pristine Ru(0001), Cl atom (in ClIn; bonded to In) of reacted InCl3 (split into ClIn (on Ru) and 2 × Cl (on Ru)), surface coverage 0.99 nm⁻²; r²SCAN+rVV10 (remark: other products may be lower); internuclear distance of the chlorine-indium bond 2.32 Å; Δz above the uppermost heavy atom of the adsorbate-free surface 4.5 Å
gas-phase ion-pair formation e⁻ + GeCl2(SMe2) → GeCl(SMe2)⁺ + Cl⁻ + e⁻; ωB97M-V//ωB97X-D3(BJ) (remark: not checked against measurements); thermochemical threshold Eth(0 K) 6.71 eV
CoSi2 (Fm-3m), unsupported (111) film with a thickness of 0.61 nm, made, atomic layers: 6, termination: Si on Co (both surfaces), as-cut outer layer spacing: 0.77 Å, adsorbate: O (ordered, top surface), coverage: 8.2 atoms/nm², temperature: 300 K, current direction: [10-1]; PBEsol on rescaled r²SCAN geometries (remark: not checked against measurements); ballistic Landauer conductance per width 5.95 G₀/nm; specific ballistic conductance Gb/A 0.752 ×10¹⁵ S/m²; ratio of ballistic conductance per cross-sectional area to that of the bulk 0.935; σ/σ_bulk (same constant τ) 0.519; G_bal/G_bal,clean along the same crystal direction 0.714
reaction Ru(CH2C(CH)CH2)* → Ru* + CH2C(CH)CH2* on Ru/Si-terminated CsCl-type RuSi(110); harmonic transition-state theory on RPBE//rev-vdW-DF2; log10 k_fwd (s⁻¹) at 200 °C -5.9; log10 k_fwd (s⁻¹) at 300 °C -2.6; log10 k_fwd (s⁻¹) at 400 °C -0.3; log10 of the backward rate constant in site⁻¹ s⁻¹ at 300 °C and unit coverages 8.3
silicon nitride Si-N hydrolysis (aqueous, H2PO4⁻-assisted, cluster model Si(NH2)3-NHSiH3), 3 extra explicit H2O, [etchant] = 1 M, associative pathway; ωB97M-V/SMD//B3LYP-D4 (remark: this method missed its lab check); relative electronic energy of the pre-reactive complex (separated reactants set to zero) -47.1 kJ mol⁻¹; electronic energy of transition state 1 (silicon–oxygen bond formation) referenced to the infinitely separated reactants -24.7 kJ mol⁻¹; ΔEel (separated reactants → INT1 adduct) -48.2 kJ mol⁻¹; electronic energy of TS2 (H transfer) relative to the separated reactants -43.9 kJ mol⁻¹; ΔEel(separated reactants → adduct IM2) -86.0 kJ mol⁻¹; electronic energy of TS3 (H transfer) relative to the separated reactants -55.9 kJ mol⁻¹
beta-Si3N4 (P63/m), Li on Si's site, charge -3, no free-carrier scattering, 1e20 defects/cm³; HSE06 (partly with r²SCAN force constants) + T-matrix and Boltzmann transport (remark: the same calculation in r2SCAN missed its lab check on dopants that give free carriers; the defect's scattering is probably a little low; this method makes the pure crystal's conductivity far too high); mean phonon relaxation rate due to defect scattering at 2 THz 0.79 ns⁻¹; mean phonon relaxation rate due to defect scattering at 3 THz 9.2 ns⁻¹; mean phonon relaxation rate due to defect scattering at 4 THz 12 ns⁻¹; mean phonon relaxation rate due to defect scattering at 6 THz 120 ns⁻¹; mean phonon relaxation rate due to defect scattering at 8 THz 170 ns⁻¹; mean phonon relaxation rate due to defect scattering at 12 THz 140 ns⁻¹
hexagonal GaN, O at an interstitial site (O_i), 1×10²⁰ defects per cm³ in the +1 charge state, 1 unpaired spin each, without phonon-carrier scattering, isotropic average; r²SCAN + T-matrix and Boltzmann transport (remark: this method missed its lab check on dopants that give free carriers; the defect's scattering is probably a little low; leaves out scattering by the defect's spin or reorientation); lattice thermal conductivity κL at 200 K 203 W m-1 K-1; lattice thermal conductivity κL at 400 K 105 W m-1 K-1; lattice thermal conductivity κL at 600 K 73.6 W m-1 K-1
phosphosilicate glass with one P to eight Si (modelled as Si32P4O74), reaction Si-O + HCl → Si-Cl + H-O of one molecule with one Si-O bond, lowest found in a search over such bonds; rev-vdW-DF2 on r²SCAN+rVV10 geometries (remark: the same calculation in r2SCAN+rVV10 missed its lab check on reaction energies; the glass is a bond-switching model); E(product) − E(empty glass) − E(free molecule) -0.18 eV
HfO2 (Pca2_1), substitutional Ba on the Hf site (BaHf), dopant-favourable growth limit, (Δμ_Ba, Δμ_Hf) = (-5.8, -9.15) eV with respect to the elements; r²SCAN with HSE06 band edges + a polaron self-interaction correction (remark: not converged with the cell's size; not checked against measurements); energy of formation for net charge -1 with the electron chemical potential at the VBM 6.89 eV
alpha-quartz SiO2, substitutional vanadium on the Si site, charge +1, atom: Si with 4 O at 1.60 to 1.68 Å, 3.2 Å from the defect; r²SCAN ΔSCF (remark: such values missed their lab check; the frozen core may make Si's shifts 10 to 20% too large); binding-energy shift of the Si 2p photoemission peak from its position in the defect-free material 0.96 eV; Si 2p initial-state CLS vs. defect-free bulk 1.13 eV; core-hole screening component of the silicon 2p XPS chemical shift vs. the defect-free crystal -0.17 eV
gas-phase DI channel e⁻ + CH2SH → 2e⁻ + H2CS⁺ + H, parent molecule: sulfanylmethyl radical; CCSD(T)//ωB97X-D3(BJ) (remark: not checked against measurements); thermochemical threshold Eth(0 K) 11.14 eV
bare (001) face of beta-phase Mo2N, etch step HCl(g) → Cl (on 1 Mo) + H (on 1 N) (HCl splitting its H-Cl bond, starting over Mo and N), 1.44 nm² surface cell; r²SCAN+rVV10 (remark: not checked against measurements; no saddle was found; r2SCAN+rVV10's magnetism here may be an artefact; the surface is metastable, as it has a lower form); forward activation energy, relative to the initial state (IS) 0.00 eV